{"compound": "Pd3S2", "space_group": "R32", "system": "(10-11) surface", "method": "r²SCAN", "E_surf [J/m^2]": 0.6}
{"compound": "CaCu4As3 (102)", "space_group": "P4/mmm", "method": "r²SCAN", "E_surf [J/m^2]": 0.4}
{"compound": "AgZn2InS4", "space_group": "I-4", "system": "(103) surface", "method": "r²SCAN", "E_surf [J/m^2]": 0.6}
{"compound": "GaAlP2 (100)", "space_group": "P-4m2", "method": "r2SCAN+rVV10", "E_surf [J/m^2]": 1.1}
{"compound": "La2SnTe (105)", "space_group": "I4_1/amd", "method": "r2SCAN+rVV10", "E_surf [J/m^2]": 0.9}
{"compound": "Ni7MnTa16O48 (001)", "space_group": "C2/m", "method": "r2SCAN+U", "E_surf [J/m^2]": 1.3}
{"compound": "ErAgPb", "space_group": "P-62m", "system": "(20-21) surface", "method": "r²SCAN", "E_surf [J/m^2]": 1.0}
{"compound": "ZnHf4N3 (10-11)", "space_group": "P6_3/mmc", "method": "r²SCAN", "E_surf [J/m^2]": 2.1}
{"compound": "PrPdZn", "space_group": "P-62m", "system": "(11-21) surface", "method": "r²SCAN", "E_surf [J/m^2]": 1.0}
{"compound": "Nb2Ni3Ga", "space_group": "P63/mmc", "system": "(11-20) surface", "method": "r²SCAN", "E_surf [J/m^2]": 2.4}
{"compound": "Sc3SiTe2 (01-13)", "space_group": "P-3m1", "method": "r2SCAN+rVV10", "E_surf [J/m^2]": 0.8}
{"compound": "CrB-type TaB (150)", "method": "r²SCAN", "E_surf [J/m^2]": 3.7}
{"compound": "Y3SiN2", "space_group": "Pmmn", "system": "(101) surface", "method": "r2SCAN+rVV10", "E_surf [J/m^2]": 1.5}
{"compound": "Tb2Au2Zn15 (10-11)", "space_group": "R-3m", "method": "r²SCAN", "E_surf [J/m^2]": 1.3}
{"compound": "Zr2CoAs", "space_group": "P21/m", "system": "(100) surface", "method": "r²SCAN", "E_surf [J/m^2]": 1.6}
{"compound": "Y8NbPd7Bi8 (210)", "space_group": "F-43m", "method": "r²SCAN", "E_surf [J/m^2]": 1.1}